Simulation summary

With r²SCAN, we obtain for YCuSi [P6_3/mmc, no. 194] a shear modulus of 61 GPa and an elastic modulus (E) of 153 GPa. Calculations on LaNiCd [Cmcm, no. 63] with PBEsol yield a shear modulus of 22 GPa and an elastic modulus (E) of 60 GPa. Calculations on Fe13Ti7O30 [P1, no. 1] with r²SCAN yield a shear modulus of 78 GPa and an elastic modulus (E) of 206 GPa. Calculations on NiV2Te2O10 [P-1, no. 2] with r²SCAN+U yield a shear modulus of 56 GPa and an elastic modulus (E) of 133 GPa. With r²SCAN, we obtain for CsLiMgS2 [I-4m2, no. 119] a shear modulus of 19 GPa and an elastic modulus (E) of 46 GPa. Calculations on LaCoC2 [Amm2, no. 38] with r²SCAN yield a shear modulus of 80 GPa and an elastic modulus (E) of 204 GPa. With r²SCAN, we obtain for ErHf2Sn [Cmcm, no. 63] a shear modulus of 41 GPa and an elastic modulus (E) of 106 GPa. With r²SCAN, we obtain for Hf2NiAl3 [R-3m, no. 166] a shear modulus of 104 GPa and an elastic modulus (E) of 251 GPa. With r²SCAN, we obtain for tetragonal CaWO4 a shear modulus of 38 GPa and an elastic modulus (E) of 100 GPa. As measured, CaWO4 (I41/a) has a shear modulus of 37.23 GPa (tetragonal, 293 K, Hill average of single-crystal elastic constants) and a Young's modulus of 96 GPa. With r²SCAN, we obtain for Mn6C [Cmcm, no. 63] a shear modulus of 71 GPa and an elastic modulus (E) of 164 GPa. With r²SCAN, we obtain for Sr2BiRuO6 [C2/m, no. 12] a shear modulus of 39 GPa and an elastic modulus (E) of 106 GPa. Calculations on BiMnVO5 [P-1, no. 2] with r²SCAN+U yield a shear modulus of 30 GPa and an elastic modulus (E) of 76 GPa. Calculations on Cd2SnSiP4 [I-4] with r²SCAN yield a shear modulus of 36 GPa and an elastic modulus (E) of 93 GPa. With r²SCAN, we obtain for InS [Pnnm, no. 58] a shear modulus of 19 GPa and an elastic modulus (E) of 47 GPa. With r²SCAN+rVV10, we obtain for ScSbS3 [Pnma, no. 62] a shear modulus of 24 GPa and an elastic modulus (E) of 59 GPa. Calculations on half-Heusler MgCuSb with r²SCAN yield a shear modulus of 44 GPa and an elastic modulus (E) of 110 GPa. Calculations on zinc-blende InAs [F-43m, no. 216] with r²SCAN+rVV10 yield a shear modulus of 28.6 GPa and an elastic modulus (E) of 74 GPa. When InAs (F-43m) is measured, the shear modulus is 28 GPa and the Young's modulus is 76 GPa (polycrystal). With r²SCAN, we obtain for HfZr2C3 [P-3m1] a shear modulus of 179 GPa and an elastic modulus (E) of 428 GPa. Calculations on La2TcN3 [Immm, no. 71] (treated as non-magnetic) with r²SCAN yield a shear modulus of 77.6 GPa and an elastic modulus (E) of 201 GPa. Calculations on Ba2MnTiO6 [R-3m, no. 166] with r²SCAN+U yield a shear modulus of 78 GPa and an elastic modulus (E) of 198 GPa. Calculations on RbBiS2 [R-3m, no. 166] with r²SCAN+rVV10 yield a shear modulus of 25 GPa and an elastic modulus (E) of 63 GPa. Calculations on Na2BeCl4 [Pnma, no. 62] with r²SCAN yield a shear modulus of 10 GPa and an elastic modulus (E) of 26 GPa. Calculations on BaZr2F10 [C2/c, no. 15] with r²SCAN yield a shear modulus of 16 GPa and an elastic modulus (E) of 42 GPa. With r²SCAN+D4, we obtain for hexagonal GeSb4Te7 a shear modulus of 21 GPa and an elastic modulus (E) of 52 GPa.